## C12H12N4 [P21/c]
r²SCAN+rVV10 results
bulk over shear modulus: 2.58
longitudinal sound speed: 3.71 km/s
transverse sound speed: 1.88 km/s
mean sound speed: 2.10 km/s
Debye temperature: 307 K
minimum lattice thermal conductivity: 1.0 W/(m K)

## Fr2Pd3Te4 [Fmmm]
r²SCAN+rVV10 results
electrons per atom (filled shells, Pd 4d): 9.3
band centre from the valence band top (filled shells, Pd 4d): -2.66 eV
electrons per atom (filled shells, Te 5s): 1.8
band centre from the valence band top (filled shells, Te 5s): -11.24 eV
electrons per atom (filled shells, Te 5p): 4.5
band centre from the valence band top (filled shells, Te 5p): -2.61 eV

## La11Mn3C18 [R-3]
r²SCAN results
bulk modulus: 106 GPa

## CuAlSe2 (copper aluminum diselenide) [P42/m]
r²SCAN+rVV10 results
shear modulus: 8.3 GPa
Young's modulus: 21.5 GPa
Poisson ratio: 0.30
density: 4.13 g/cm³
hydrostatic bulk modulus: 17.3 GPa
universal anisotropy index: 3.0
observed: CuAlSe2 (chalcopyrite, I-42d): density = 4.7 g/cm³, bulk modulus = 84 GPa

## HfZr5N4 [C2/m]
r²SCAN results
interband ε2 (0.5 eV): 44
interband ε2 (0.75 eV): 33
interband ε2 (1 eV): 33
interband ε2 (1.25 eV): 23
interband ε2 (1.5 eV): 23
interband ε2 (2 eV): 20

## Ti2Pd2Au [Cmcm]
r²SCAN results
elastic constant (C11): 249 GPa
elastic constant (C12): 132 GPa
elastic constant (C13): 111 GPa
elastic constant (C22): 274 GPa
elastic constant (C23): 112 GPa
elastic constant (C33): 272 GPa

## LaSnO [P4/nmm]
r²SCAN results
states at the Fermi level per eV per atom of its element (La 5d): 0.092
states at the Fermi level per eV per atom of its element (La 4f): 0.026
states at the Fermi level per eV per atom of its element (Sn 5s): 0.027
states at the Fermi level per eV per atom of its element (Sn 5p): 0.42
states at the Fermi level per eV per atom of its element (O 2p): 0.022

## FrGdSe4 [P4/nbm]
r²SCAN+rVV10 results
electron mass (in the ab plane): 0.38 m_e
electron mass (along c): 2.4 m_e

## RhZn3Ga [P213]
r²SCAN results
interband ε2 (3 eV): 18
interband ε2 (5 eV): 9.8

## Rb2KEuI6 [C2/m]
HSE06 results
calculated band gap: 0.64 eV

## ZnCr5S8 [I-4m2]
r²SCAN results
electron density of states mass: 0.80 m_e
effective density of conduction states at 300 K: 1.8e+19 per cm³
distance to the next conduction band of its spin: 0.75 eV
distance to the conduction bottom of the other spin: 0.57 eV
hole mass: 2.1 m_e
hole density of states mass: 3.0 m_e

## C20H14Br4N6O6 [P-1]
r²SCAN + SOC results
valence spin splitting: 0.00 meV
valence spin splitting coefficient α: 0.00 eV Å
conduction spin splitting: 0.00 meV
conduction spin splitting coefficient α: 0.00 eV Å

## KBiO2 [C2/c]
r²SCAN results
bulk modulus: 33 GPa

## ScNi4Rh [F-43m]
r²SCAN results
field gradient Vzz (Sc): 0.00 ×10²¹ V/m²
field gradient Vzz (Ni): 0.79 ×10²¹ V/m²
field gradient's asymmetry (Ni): 0.00
quadrupole coupling size (Ni): 3.09 MHz
highest NQR line (Ni): 1.55 MHz
field gradient Vzz (Rh): 0.00 ×10²¹ V/m²

## ScNi2Ga3 [P6/mmm]
r²SCAN results
states at the Fermi level: 0.41 per eV per atom

## Ti2CoPt [P4/mmm]
r²SCAN results
volume: 14.4 Å³ per atom

## TbHoNCl3 [C2/m]
r²SCAN+rVV10 results
mean electron mass: 1.50 electron masses

## K2PbHfTe4 [P2/m]
r²SCAN+rVV10 shifted to the HSE06 gap results
refractive index at 589 nm (nearly perpendicular to the ab plane): 2.95
refractive index at 589 nm (along b): 3.93
refractive index at 589 nm (at 3° from a): 5.61

## AlIrBr6 [C2]
r²SCAN+rVV10 shifted to the HSE06 gap results
refractive index at long wavelengths: 2.14
electronic permittivity: 4.56
refractive index at 589 nm: 2.22
birefringence at long wavelengths: 0.103
birefringence at 589 nm: 0.129
Abbe number: 17

## Y6C2I7 [C2/m]
r²SCAN+rVV10 results
net spin moment (with spin-orbit coupling): 0.18 μB per formula unit

## CrRh4CuGa2 [P4/mmm]
r²SCAN results
net moment: 0.00 μB per atom

## EuMgPb [Pnma], 151Eu Mössbauer spectrum
r²SCAN results
isomer shift against EuF3 (Eu): -10.3 mm/s
quadrupole coupling (Eu): 5.72 mm/s
field gradient Vzz (Eu): 4.55 ×10²¹ V/m²
field gradient's asymmetry (Eu): 0.38

## SrAgAl [Pnma]
r²SCAN results
permittivity at 633 nm (ε1): -4.2
permittivity at 633 nm (ε2): 18

## Ta2FePt6 [C2/m]
r²SCAN results
electrons per atom (filled shells, Ta 5d): 3.9
band centre from the Fermi level (filled shells, Ta 5d): -3.61 eV
electrons per atom (filled shells, Fe 3d): 6.7
band centre from the Fermi level (filled shells, Fe 3d): -2.77 eV
electrons per atom (filled shells, Pt 5d): 8.9
band centre from the Fermi level (filled shells, Pt 5d): -3.86 eV